{"compound": "Au2MoO4", "space_group": "P2/c, #13", "method": "r2SCAN meta-GGA", "density ρ [g/cm3]": 9.30, "E_coh [eV atom⁻¹]": 4.57}
{"compound": "Cr2SiOSe4", "space_group": "C2/m, #12", "method": "r2SCAN+rVV10", "density ρ [g/cm3]": 4.50, "formation energy with respect to competing phases [meV atom⁻¹]": 67, "E_coh [eV atom⁻¹]": 4.37}
{"compound": "LaTiVO6", "space_group": "P-1, #2", "method": "r2SCAN meta-GGA", "heat of formation [eV atom⁻¹]": -3.2}
{"compound": "Cd3IrO6", "space_group": "P21/c, #14", "method": "r2SCAN meta-GGA", "maximum local moment m_max [μB]": 1.08, "volume magnetization μ0M [T]": 0.00, "E(lowest non-FM order) − E(FM) [meV per magnetic atom]": -58}
{"compound": "Nb6C", "space_group": "C2/m, #12", "method": "r2SCAN meta-GGA", "heat of formation [eV atom⁻¹]": -0.1}
{"compound": "gallium(II) selenide (GaSe)", "space_group": "Pa-3, #205", "method": "vdW-DF-cx", "total magnetic moment per atom [μB per atom]": 0.0}
{"compound": "NiFe2O4", "space_group": "Cm", "method": "r2SCAN+U", "heat of formation [eV atom⁻¹]": -1.6, "measured": "NiFe2O4 (cubic, Fd-3m): formation enthalpy = -1077 kJ/mol"}
{"compound": "CoNiIr2 (111)", "space_group": "I-4m2, #119", "method": "r2SCAN meta-GGA", "γ_surf [J m-2]": 2.6}
{"compound": "V(AsO4)F", "space_group": "Cm", "method": "r2SCAN+U+rVV10", "remark": "the magnetic order is undecided", "total magnetic moment per atom [μB per atom]": 0.1}
{"compound": "Mg3TaO5", "space_group": "P21/m, #11", "method": "r2SCAN meta-GGA", "total magnetic moment per atom [μB per atom]": 0.0}
{"compound": "Mg2Sc2Te5", "space_group": "Cm, #8", "method": "r2SCAN meta-GGA", "theoretical minimum direct energy gap [eV]": 0.88}
{"compound": "Ca3LaCo4N4", "space_group": "P-42m, #111", "system": "double counting: following, bands: r2scan, kelvin: 600", "method": "r2SCAN+DMFT at 600 K", "percentage of magnetic-ion-derived states at the poorer edge of the DMFT gap Eg, reported as 0 if Eg is zero or set by a wide band [%]": 0.00}
{"compound": "ZnFeAuSe3", "space_group": "P21, #4", "method": "r2SCAN+rVV10", "density ρ [g/cm3]": 6.70, "formation energy with respect to competing phases [meV atom⁻¹]": 100, "E_coh [eV atom⁻¹]": 3.43}
{"compound": "GdSc4Fe5 (211)", "space_group": "P4/m, #83", "method": "r2SCAN meta-GGA", "γ_surf [J m-2]": 1.2}
{"compound": "GeTa2O7", "space_group": "Pnma, #62", "method": "r2SCAN+rVV10", "density ρ [g/cm3]": 7.47, "formation energy with respect to competing phases [meV atom⁻¹]": 52, "E_coh [eV atom⁻¹]": 6.78}
{"compound": "NaGaSe2", "space_group": "I4/mcm", "method": "r2SCAN+rVV10", "density ρ [g/cm3]": 4.60, "formation energy with respect to competing phases [meV atom⁻¹]": 10, "E_coh [eV atom⁻¹]": 3.39}